Relaxed structures from a DFT study of the reaction Ge-H* + Ti(NMe2)4 → Ge-Ti(NMe2)3* + HNMe2 (ligand exchange on a hydrogen-ended surface) on Ge(111), with one H on each top Ge atom

They can include metastable forms and reference structures, such as a clean host or a free molecule. Learned potentials proposed many of the starting structures, and made any amorphous part.

A slab (C6Ge54H35N3Ti), relaxed in r2SCAN+rVV10 with the first 27 atoms held:
99
Lattice="11.9997 0 0 -5.9999 10.3921 0 0 0 27.5" pbc="T T F"
H 0 0 6
H 4 0 6
H 8 0 6
H -2 3.464 6
H 2 3.464 6
H 6 3.464 6
H -4 6.928 6
H 0 6.928 6
H 4 6.928 6
Ge 0 0 7.541
Ge 4 0 7.541
Ge 8 0 7.541
Ge -2 3.464 7.541
Ge 2 3.464 7.541
Ge 6 3.464 7.541
Ge -4 6.928 7.541
Ge 0 6.928 7.541
Ge 4 6.928 7.541
Ge 0 2.309 8.358
Ge 4 2.309 8.358
Ge 8 2.309 8.358
Ge -2 5.773 8.358
Ge 2 5.773 8.358
Ge 6 5.773 8.358
Ge -4 9.237 8.358
Ge 0 9.237 8.358
Ge 4 9.237 8.358
Ge 0 2.306 10.785
Ge 4.005 2.306 10.784
Ge 7.999 2.323 10.798
Ge -2.009 5.774 10.801
Ge 2.003 5.774 10.785
Ge 6.011 5.78 10.801
Ge -3.993 9.225 10.801
Ge -0.009 9.223 10.798
Ge 4.02 9.23 10.798
Ge 6.007 1.144 11.589
Ge 2.005 1.151 11.584
Ge 9.997 1.153 11.591
Ge 0.003 4.616 11.584
Ge 4.005 4.617 11.583
Ge 2.01 8.086 11.59
Ge 7.999 4.627 11.66
Ge -2.004 8.07 11.661
Ge 6.018 8.078 11.66
Ge 5.999 1.137 14.019
Ge 2.005 1.156 14.012
Ge 10.001 1.163 14.022
Ge 0.011 4.614 14.012
Ge 4.001 4.612 14.011
Ge 2.022 8.078 14.022
Ge 7.995 4.684 14.127
Ge -2.05 8.034 14.128
Ge 6.076 8.05 14.127
Ge 0.005 0.015 14.797
Ge 5.99 3.444 14.795
Ge -1.987 3.471 14.806
Ge 2.007 3.46 14.8
Ge 0.029 6.917 14.797
Ge 4.017 6.913 14.805
Ge -2.005 10.385 14.804
Ge 2.008 10.388 14.807
Ge -3.991 6.921 15.178
H 3.973 0.107 16.345
H 0.018 0.16 16.336
H -1.873 3.435 16.346
H 5.858 3.377 16.332
H 2.01 3.458 16.346
H 0.153 6.834 16.335
H 3.933 6.833 16.345
H 2.009 10.387 16.355
H 8.403 3.429 17.617
H 7.025 4.522 17.649
H 4.794 8.339 17.615
H -1.171 8.99 17.611
H -1.436 7.252 17.665
H 6.432 8.977 17.674
Ti -3.996 6.919 17.899
C 7.9 4.194 18.221
C -1.586 8.182 18.225
C 5.702 8.376 18.228
N 8.779 5.313 18.502
N 6.222 7.047 18.49
N -2.994 8.394 18.501
H 3.07 0.099 18.629
H -1.427 4.224 18.647
H 4.367 6.064 18.607
H 7.541 3.722 19.146
C -2.039 4.924 19.231
C 5.282 6.212 19.196
H -0.998 8.116 19.151
H 5.467 8.907 19.161
C -3.242 9.62 19.219
H 5.714 5.236 19.412
H -1.429 5.793 19.476
H -4.3 9.725 19.456
H 4.991 6.676 20.149
H -2.311 4.423 20.17
H -2.677 9.638 20.161

A slab (C6Ge54H35N3Ti), relaxed in r2SCAN+rVV10 with the first 27 atoms held:
99
Lattice="11.9997 0 0 -5.9999 10.3921 0 0 0 27.5" pbc="T T F"
H 0 0 6
H 4 0 6
H 8 0 6
H -2 3.464 6
H 2 3.464 6
H 6 3.464 6
H -4 6.928 6
H 0 6.928 6
H 4 6.928 6
Ge 0 0 7.541
Ge 4 0 7.541
Ge 8 0 7.541
Ge -2 3.464 7.541
Ge 2 3.464 7.541
Ge 6 3.464 7.541
Ge -4 6.928 7.541
Ge 0 6.928 7.541
Ge 4 6.928 7.541
Ge 0 2.309 8.358
Ge 4 2.309 8.358
Ge 8 2.309 8.358
Ge -2 5.773 8.358
Ge 2 5.773 8.358
Ge 6 5.773 8.358
Ge -4 9.237 8.358
Ge 0 9.237 8.358
Ge 4 9.237 8.358
Ge -0.001 2.307 10.785
Ge 4.004 2.307 10.785
Ge 7.998 2.324 10.799
Ge -2.01 5.775 10.801
Ge 2.002 5.775 10.785
Ge 6.01 5.78 10.801
Ge -3.994 9.225 10.801
Ge -0.01 9.224 10.799
Ge 4.019 9.23 10.799
Ge 6.006 1.145 11.589
Ge 2.004 1.152 11.583
Ge 9.996 1.153 11.59
Ge 0.002 4.617 11.583
Ge 4.004 4.617 11.583
Ge 2.009 8.086 11.59
Ge 7.999 4.628 11.661
Ge -2.004 8.07 11.66
Ge 6.018 8.078 11.66
Ge 5.998 1.14 14.02
Ge 2.002 1.158 14.011
Ge 10 1.162 14.022
Ge 0.009 4.615 14.011
Ge 4 4.612 14.011
Ge 2.019 8.079 14.022
Ge 7.994 4.686 14.128
Ge -2.052 8.036 14.127
Ge 6.074 8.051 14.127
Ge 0.003 0.015 14.798
Ge 5.989 3.446 14.796
Ge -1.988 3.471 14.802
Ge 2.005 3.461 14.799
Ge 0.025 6.918 14.798
Ge 4.015 6.914 14.803
Ge -2.007 10.388 14.801
Ge 2.007 10.389 14.807
Ge -3.992 6.923 15.177
H 3.971 0.112 16.341
H 0.017 0.159 16.337
H -1.872 3.434 16.343
H 5.859 3.38 16.335
H 2.007 3.461 16.345
H 0.146 6.834 16.336
H 3.928 6.832 16.343
H 2.008 10.388 16.355
H 8.419 3.437 17.612
H 4.782 8.317 17.615
H -1.174 9.021 17.621
H 7.042 4.529 17.656
H -1.428 7.282 17.673
H 6.416 8.964 17.674
Ti -3.992 6.922 17.895
C 7.923 4.203 18.22
C -1.594 8.211 18.229
C 5.691 8.357 18.227
N 8.805 5.323 18.485
N 6.22 7.03 18.478
N -3.008 8.416 18.483
H 3.041 0.123 18.577
H -1.403 4.229 18.591
H 4.373 6.032 18.57
H 7.574 3.735 19.151
C -1.997 4.933 19.189
C 5.28 6.182 19.17
H -1.022 8.152 19.166
H 5.454 8.881 19.164
C -3.271 9.652 19.179
H 5.716 5.208 19.385
H -1.378 5.799 19.417
H -4.332 9.753 19.403
H -2.25 4.434 20.134
H 4.975 6.637 20.123
H -2.716 9.69 20.126
